First-principles data

Within B3LYP-D4/C-PCM, TS2 (In(OH)2(H2O)-AsH2 + HF, In–As cleavage, InAs cluster model, aq.) (6 further explicit waters, etchant at 1 mol/L, a path on which the metal first binds the new group; at this point: In-F forms) is found to have a In-As distance (bond to the leaving group) of 2.650 Å, a magnitude of the imaginary frequency of 89 cm-1, a In-F distance (forming bond) of 2.953 Å and an angle between the forming bond and the bond to the leaving group of 72 degrees.
Within r2SCAN, Cl trapped at a vacancy of O in RuO2 (#136) (Cl next to 3 Ru and 5 O) (remark: run without spin, though r2SCAN would give the crystal moments) is found to have a Bader charge of Cl of -0.36 e and a Bader volume of Cl of 15.4 Å³.